rutile germanium dioxide in P4$_2$/mnm, substitutional vanadium on the Ge site, spin state with total moment 1 μB for defect charge 0 and 2 μB for defect charge -1 / HSE06 / (0/−1) CTL above the VBM: 2.68 eV / (0/−1) CTL below the CBM: 1.09 eV
rhombohedral lanthanum aluminate in R-3c, H–Ca complex (H$_{i}$–Ca$_{La}$), ground-state configuration in each charge state / DD-r²SCAN (remark: the pair may not be bound; not checked against measurements) / (0/−2) CTL above the VBM: 5.08 eV
ordered Hf$_{0.5}$Zr$_{0.5}$O$_2$ in P2$_1$, Ag interstitial, ordered alloy / G0W0@r²SCAN + r²SCAN relaxation energies (remark: a lower state may be missing; less sure for a partly filled d or f shell; the carriers may be the host's own; the host's gap may be too narrow; the guest may have taken a host atom's site; not converged with the cell's size; not checked against measurements) / (+1/−1) CTL above the VBM: 4.40 eV
wurtzite gallium nitride, Zn–Li complex (Zn$_{Ga}$–Li$_{Ga}$), M$_{tot}$ = 1 μ_B at q = 0, M$_{tot}$ = 2 μ_B at q = -1, metastable state at q = 0 / HISS (remark: may be a broken-symmetry spin state; this method missed its lab check) / (0/−1) CTL above the VBM: 0.76 eV / (0/−1) CTL below the CBM: 3.30 eV
single Ni atom adsorbed on free-standing puckered GeSe monolayer / dielectric-dependent range-separated hybrid r²SCAN (remark: the same atoms are lower as another defect; such values missed their lab check) / (+1/0) CTL above the VBM: 0.62 eV / (+1/0) CTL below the CBM: 2.03 eV / ε(+1/0) vs. vacuum: -4.89 eV / (0/−1) CTL above the VBM: 1.57 eV / (0/−1) CTL below the CBM: 1.09 eV / ε(0/-1) vs. vacuum: -3.95 eV
alpha-Al2O3 in R-3c, Bi on Al's site, net spin 0 μB at charge 0 and 1 μB at charge -1 / HISS (remark: this method missed its lab check) / (0/−1) CTL above the VBM: 7.72 eV / (0/−1) CTL below the CBM: 1.73 eV
B-Ta2O5 in C2/c, interstitial Co / HSE06 (remark: a lower state may be missing; less sure for a partly filled d or f shell; a charge may not be stable; an unsure finite-size correction; the carriers may be the host's own; the host's gap is unsure; this method missed its lab check) / (+5/+4) CTL above the VBM: 0.06 eV / (+5/+4) CTL below the CBM: 4.69 eV
rhombohedral molybdenum disulfide, substitutional Be on the Mo site / r²SCAN+rVV10 with HSE06 band edges (remark: a lower state may be missing) / (0/−1) CTL above the VBM: 0.41 eV / (0/−1) CTL below the CBM: 1.02 eV / (−1/−2) CTL above the VBM: 0.93 eV / (−1/−2) CTL below the CBM: 0.50 eV
an adatom of Al on the Se face on free-standing monolayer MoSSe (Janus 2H) / HSE06 (remark: such values missed their lab check) / (+1/0) CTL above the VBM: 1.52 eV / (+1/0) CTL below the CBM: 0.59 eV / ε(+1/0) vs. vacuum: -4.55 eV / (0/−1) CTL above the VBM: 2.29 eV / (0/−1) CTL below the CBM: -0.19 eV / ε(0/-1) vs. vacuum: -3.77 eV
zinc-blende SiGe in F-43m, interstitial Cu, an ordered alloy, net spin 0 μB at charge +1 and 1 μB at charge 0 / HISS (remark: this method missed its lab check) / (+1/0) CTL above the VBM: 1.18 eV / (+1/0) CTL below the CBM: 0.17 eV
cubic indium oxide, O–Mo complex (O$_{i}$–Mo$_{In}$), ground-state configuration in each charge state / HSE06 (remark: not checked against measurements) / (+3/+1) CTL above the VBM: 1.16 eV
cubic dysprosium oxide, substitutional Pb on the Dy site, substitutional site 8a, coordination number 6 with O ligands, mean bond length at the site 2.28 Å / DD-RSH-CAM (remark: spin-orbit coupling matters here, and is left out; the host's gap may be too wide; this method missed its lab check; 4f levels left out) / (+1/−1) CTL above the VBM: 3.79 eV / (+1/−1) CTL below the CBM: 2.94 eV
sinoite (disilicon dinitride oxide), substitutional Cu on the Si site, spin state with total moment 1 μB for defect charge -2 and 0 μB for defect charge -3 / DD-r²SCAN / (−2/−3) CTL above the VBM: 6.89 eV / (−2/−3) CTL below the CBM: 1.15 eV
zinc-blende gallium arsenide in F-43m, Mo interstitial, spin state with total moment 1 μB for defect charge +1 and 0 μB for defect charge 0 / DD-r²SCAN / (+1/0) CTL above the VBM: 0.85 eV / (+1/0) CTL below the CBM: 0.50 eV
wurtzite beryllium oxide in P6$_3$mc, substitutional F on the O site, M$_{tot}$ = 1 μ_B at q = -2, M$_{tot}$ = 0 μ_B at q = -3, metastable state at q = -2 / DD-r²SCAN (remark: it has rearranged away from the named sites; one charge is never the lowest (negative U)) / (−2/−3) CTL above the VBM: 9.60 eV / (−2/−3) CTL below the CBM: 2.11 eV
hexagonal lanthanum oxide, substitutional N on the O site, M$_{tot}$ = 0 μ_B at q = +7, M$_{tot}$ = 1 μ_B at q = +6, metastable state at q = +7 / DD-r²SCAN (remark: it has rearranged away from the named sites; one charge is never the lowest (negative U); an unsure charge correction; the host itself traps this carrier about as well) / (+7/+6) CTL above the VBM: 0.38 eV / (+7/+6) CTL below the CBM: 5.65 eV
BiSbTe3 in P2/m, Ag on Sb's site, an ordered alloy / r²SCAN+rVV10 with HSE06 band edges + a hydrogenic model with r²SCAN's band mass (remark: an unsure finite-size correction; spin-orbit coupling matters here, and is left out; less sure for a partly filled d or f shell; this method missed its lab check) / (0/−1) CTL above the VBM: 0.00 eV / (0/−1) CTL below the CBM: 0.60 eV / (−1/−2) CTL above the VBM: 0.00 eV / (−1/−2) CTL below the CBM: 0.60 eV
ordered Mg$_{0.125}$Zn$_{0.875}$Se in F-43m, substitutional Gd on the Mg site, ordered alloy / r²SCAN with HSE06 band edges + a hydrogenic model with r²SCAN's band mass (remark: the host's gap may be too narrow; this method missed its lab check; 4f levels left out) / (+1/0) CTL above the VBM: 2.47 eV / (+1/0) CTL below the CBM: 0.02 eV
magnesium aluminate spinel, substitutional Zr on the Mg site / G0W0@r²SCAN + r²SCAN relaxation energies (remark: less sure for a partly filled d or f shell; the host's gap may be too narrow; not converged with the cell's size; not checked against measurements) / (+2/+1) CTL above the VBM: 6.01 eV
monoclinic hafnium oxide, Cu–Sc complex (Cu$_{i}$–Sc$_{Hf}$), ground-state configuration in each charge state / HSE06 (remark: not checked against measurements) / (+1/0) CTL above the VBM: 2.84 eV / pressure coefficient of ε(+1/0) − E$_V$: -1 meV/GPa / ∂(E$_{CBM}$ − ε(+1/0))/∂P: 1 meV/GPa
ordered GeSe$_{0.25}$S$_{0.75}$ in P-1, substitutional Rh on the Ge site, ordered alloy, 2i site coordinated by 2 S and 1 Se, mean distance 2.48 Å / G0W0@r²SCAN + r²SCAN+rVV10 relaxation energies (remark: less sure for a partly filled d or f shell; a lower state may be missing; a charge may not be stable; not converged with the cell's size; not checked against measurements) / (−1/−2) CTL above the VBM: 1.20 eV
S site substituted by CO in free-standing 2D 1T-SnS$_2$ / dielectric-dependent range-separated hybrid r²SCAN (remark: a charge is only barely stable; such values missed their lab check) / (−1/−2) CTL above the VBM: 3.55 eV / (−1/−2) CTL below the CBM: 0.04 eV / ε(-1/-2) vs. vacuum: -4.48 eV
zircon-type ZrSiO$_4$, substitutional Pd on the Zr site / r²SCAN with HSE06 band edges (remark: less sure for a partly filled d or f shell; an unsure finite-size correction; the host's gap may be too narrow) / (−2/−3) CTL above the VBM: 5.02 eV / (−2/−3) CTL below the CBM: 1.43 eV
c-silicon, Pt–In complex (Pt$_{Si}$–In$_{Si}$), spin state with total moment 0 μB for defect charge +1 and 1 μB for defect charge 0 / r2SCAN (remark: this method missed its lab check) / (+1/0) CTL above the VBM: 0.27 eV / (+1/0) CTL below the CBM: 0.51 eV